Simulation summary

With MACE-MPA-0 (machine-learned potential), we obtain for ScYAsSb (R3m) an energy of formation of -1.23 eV per atom.

Calculations on KTi2PbO6 (C2/c) with r2SCAN yield an energy of formation of -2.55 eV per atom.

Calculations on Mo6IrRh (Pm-3) with r2SCAN+SOC yield an energy of formation of -0.05 eV per atom.

Calculations on Bi2Sb2Se3Te3 (R3m) with rev-vdW-DF2 yield an energy of formation of -0.25 eV per atom.

With r2SCAN, we obtain for BaAu2Si (P63/mmc) an energy of formation of -0.48 eV per atom.

Calculations on Pd5AuSn4 (Immm) with PBEsol yield an energy of formation of -0.42 eV per atom.

With PBEsol, we obtain for SrMgO2 (Cmcm) an energy of formation of -2.68 eV per atom.

Calculations on CoGeO3 (R32) with HSE06 yield an energy of formation of -1.62 eV per atom.

With optB88-vdW, we obtain for VMo2C2 (R-3m) (remark: doubtful: it includes the strain energy of another functional's geometry) an energy of formation of -0.29 eV per atom.

With r2SCAN, we obtain for Hf7AlN2 (Fm-3m) an energy of formation of -0.83 eV per atom.

With SevenNet-0 (machine-learned potential), we obtain for CrTiTaC3 (Imm2) an energy of formation of -0.46 eV per atom.

With TM, we obtain for PtPd2Ni4 (R3m) (spin-polarized, FM) (remark: doubtful: it includes the strain energy of another functional's geometry) an energy of formation of 0.04 eV per atom.

Calculations on BaAg2Ge3 (P6/mmm) with RPA@r2SCAN yield an energy of formation of -0.10 eV per atom.

Calculations on Au7Ag2In2 (C2/m) with PBEsol yield an energy of formation of -0.07 eV per atom.

Calculations on WV3S2Se6 (P3m1) with rev-vdW-DF2 yield an energy of formation of -0.76 eV per atom.

Calculations on KAgHgS2 (P1) with r2SCAN (remark: doubtful: it includes the strain energy of another functional's geometry) yield an energy of formation of -0.59 eV per atom.

Calculations on EuNi4Sb2 (I4/mcm) with HSE06 (remark: doubtful: it includes the strain energy of another functional's geometry) yield an energy of formation of -0.44 eV per atom.

With optB86b-vdW, we obtain for Co8BC3 (C2/m) (spin-polarized, FM) (remark: doubtful: it includes the strain energy of another functional's geometry) an energy of formation of 0.02 eV per atom.

Calculations on Mg6Te5Se (C2/m) with PBEsol yield an energy of formation of -0.89 eV per atom.

Calculations on Rb2CoF4 (I4/mmm) (spin-polarized, FM) with r2SCAN (remark: doubtful: it includes the strain energy of another functional's geometry) yield an energy of formation of -2.67 eV per atom.

Calculations on Nd2CuO4 (I4/mmm) with PBEsol yield an energy of formation of -2.71 eV per atom.

With rev-vdW-DF2, we obtain for V2S5 (Pmmn) (remark: doubtful: it includes the strain energy of another functional's geometry) an energy of formation of -0.63 eV per atom.

Calculations on Cs4AuH3 (Fmmm) (Fmm2 order) with HSE06 yield an energy of formation of -0.17 eV per atom.

With r2SCAN, we obtain for Rb2AuRhF6 (Fm-3m) an energy of formation of -2.07 eV per atom.